According to r2SCAN meta-GGA, Cu<sub>3</sub>V(PO<sub>4</sub>)<sub>4</sub> [Pm] has a 3d orbital population per Cu atom (occupied states) of 9.1, a centroid of the occupied Cu 3d PDOS (E<sub>F</sub> = 0) of -2.84 eV, a 3d orbital population per V atom (occupied states) of 2.9, a centroid of the occupied V 3d PDOS (E<sub>F</sub> = 0) of -5.22 eV, a 3p orbital population per P atom (occupied states) of 1.0 and a centroid of the occupied P 3p PDOS (E<sub>F</sub> = 0) of -6.17 eV.
At the r²SCAN+rVV10 level, C6H17Ag2N3O5S2 [P21] shows an E<sub>hull</sub> of 98 meV per atom, an E<sub>coh</sub> of 4.12 eV/atom and a ρ of 2.46 g/cm3.
At the HSE06 hybrid DFT level, Cd<sub>3</sub>AsI<sub>2</sub>Br [Pm] shows a calculated minimum direct energy gap of 1.86 eV, a calculated E<sub>g</sub>^SOC of 1.79 eV and a calculated direct gap E<sub>g</sub>,dir with spin-orbit coupling included of 1.79 eV.
According to r2SCAN meta-GGA, Ba<sub>2</sub>Ca(PO<sub>4</sub>)<sub>2</sub> [C2/m] has a m<sub>h</sub>* (3° from c) of 3.7 m_e, a hole mass 3° off the bc-plane normal of 8.6 m_e and a b-axis hole effective mass of 8.8 m_e.
At the r²SCAN shifted to the HSE06 gap level, RaCa<sub>2</sub>Y<sub>6</sub>O<sub>12</sub> [P-6] shows a direct absorption onset at α = 1 μm⁻¹ of 5.25 eV, a calculated absorption onset energy minus bandgap of 0.58 eV, a direct absorption onset at α = 10 μm⁻¹ of 6.29 eV, a linear absorption coefficient (direct transitions, 589 nm) of 0.00 per μm and a theoretical maximum power conversion efficiency of a 0.5 μm thick solar cell from direct absorption of 0.0 %.
According to r2SCAN meta-GGA, CaAuGaAl [Cmc2<sub>1</sub>] has an absorptive part of the interband relative permittivity at 0.5 eV of 33, an absorptive part of the interband relative permittivity at 0.75 eV of 31, an absorptive part of the interband relative permittivity at 1 eV of 22, an absorptive part of the interband relative permittivity at 1.25 eV of 20, an absorptive part of the interband relative permittivity at 1.5 eV of 22 and an absorptive part of the interband relative permittivity at 2 eV of 23.
At the r2SCAN meta-GGA level, theta-TaN [P-6m2] shows an optical dielectric constant (real part, 633 nm) of 18 and an optical dielectric constant (imaginary part, 633 nm) of 9.1.
At the r2SCAN meta-GGA level, YSnGe [Cmcm] shows an optical dielectric constant (real part, 633 nm) of -1.9 and an optical dielectric constant (imaginary part, 633 nm) of 17.
According to r2SCAN meta-GGA, CuCo<sub>4</sub>GaS<sub>8</sub> [F-43m] has a density-of-states mass of conduction electrons of 4.2 m_e, a 300 K effective density of conduction-band states N<sub>C</sub> of 2.2e+20 cm⁻³, a gap to the next-higher conduction band of 0.00 eV, an effective hole mass of 4.0 m_e, a hole DOS mass m<sub>dh</sub> of 17 m_e and an effective valence band density of states (300 K) of 1.8e+21 cm⁻³.
According to r2SCAN meta-GGA, LaMg<sub>4</sub>Cu<sub>2</sub> [P4<sub>2</sub>/mnm] has a DOS(E<sub>F</sub>) of 0.47 per eV per atom.
At the r²SCAN+rVV10 level, BaHI<sub>2</sub> [C2/m] shows an E<sub>hull</sub> of 67 meV per atom, an E<sub>coh</sub> of 3.37 eV/atom, a ρ of 4.21 g/cm3 and a formation enthalpy with spin-orbit coupling of -1.493 eV/atom.
At the r²SCAN+rVV10 level, C<sub>16</sub>H<sub>16</sub>N<sub>4</sub>O [P-1] shows a H–O nearest-neighbor distance of 0.99 angstrom, a H–N nearest-neighbor distance of 1.01 angstrom, a C–H nearest-neighbor distance of 1.08 angstrom, a C–N nearest-neighbor distance of 1.29 angstrom, a smallest nitrogen–nitrogen separation d<sub>min</sub> of 1.37 angstrom and a smallest carbon–carbon separation d<sub>min</sub> of 1.39 angstrom.